Simulation summary

[rev-vdW-DF2] conversion of surface-bound cyclo[CCH2CH2CHCHCH2CH2CH] to cyclo[CCCH2CH2CHCHCH2CH2] by O adatoms, with OH* as co-product, on Ru(0001) (remark: not checked against measurements): reaction energy at infinite separation of the adsorbed species = 0.17 eV
[rev-vdW-DF2] NH3 adsorbed on Al/Rh-terminated RhAl(110): zero-point energy change on adsorption (ΔZPE) = 0.11 eV, sum of net atomic Bader charges over the adsorbate = 0.14 e, change in work function due to adsorption of one adsorbate per 1.01 nm² = -0.86 eV, highest harmonic wavenumber of the adsorbate = 3455 cm^-1
[r2SCAN meta-GGA] low-density amorphous InGaZnO4 (5.53 g/cm³), O atom (bonded to 1 Ga and 3 Zn; 3.04 Å from the defect) at interstitial H (charge +1; as a hydroxyl; nearest metals Zn at 2.4 Å, Zn at 2.5 Å, Zn at 2.7 Å, In at 3.1 Å and Ga at 3.4 Å) (remark: such values missed their lab check; a learned potential made the glass; includes a lasting rearrangement of the glass): nuclear quadrupole coupling constant C_Q of ¹⁷O = 1.71 MHz, quadrupolar asymmetry parameter η_Q = 0.30
[r2SCAN-D4//PBE0-D3(BJ)] gas-phase reaction LiCl → Li + Cl (remark: not checked against measurements): bond dissociation enthalpy, ΔH_298 = 461.1 kJ mol⁻¹
[harmonic transition-state theory on rev-vdW-DF2] loss of one H atom from adsorbed CH3O to the Rh(211) surface, leaving HCHO* and H* (remark: this method missed its lab check on barriers): decadic logarithm of the forward rate coefficient in s⁻¹ at 200 °C = 7.6, decadic logarithm of the forward rate coefficient in s⁻¹ at 300 °C = 8.5, decadic logarithm of the forward rate coefficient in s⁻¹ at 400 °C = 9.1, log₁₀(k_−1/s⁻¹), reverse step, per site with θ = 1 for each reacting adsorbate, T = 300 °C = 6.5
[r2SCAN ΔSCF on r2SCAN+rVV10 geometries] bare monoclinic HfO2(001), C atom (in C2H5O; bonded to 2 H, O and C) of reacted EtOH (split into C2H5O (on Hf) and H (on O)), coverage 0.95 per nm² (remark: not checked against measurements; the surface is metastable, as it has a lower form; other products may be lower): core-level C 1s binding-energy shift (relative to C bonded to 2 H, O and C in gaseous EtOH) = -0.55 eV, initial-state part of the C 1s shift (relative to C bonded to 2 H, O and C in gaseous EtOH) = 0.95 eV, final-state (screening) part of the C 1s shift (relative to C bonded to 2 H, O and C in gaseous EtOH) = -1.50 eV
[RPBE on rescaled PBEsol geometries] Cu (copper) (Fm-3m, #225), foreign Mo atom on the (111) crystal face, substitutional Mo in the topmost Cu layer at the base of a close-packed step (type B, triangular microfacet), Mo–Mo spacing 7.6 Å along the step, unreconstructed vicinal (332) with 11.7 Å terraces (remark: relaxed with another moment than this method's): atomic magnetic moment of molybdenum = 0.6 μB
[HSE06 hybrid DFT] amorphous Ga-Zn oxide (Ga:Zn = 5:1), O vacancy holding two H (charge +1; as two H on metals; the missing O was bonded to 2 Ga and 2 Zn; nearest metals Ga at 2.0 Å, Zn at 2.0 Å, Zn at 2.3 Å, Ga at 2.4 Å and Ga at 3.3 Å) (remark: not checked against measurements; a learned potential made the glass): relative energy referenced to the average of the two adjacent charge states (if positive, not stable at any Fermi level) = 2.38 eV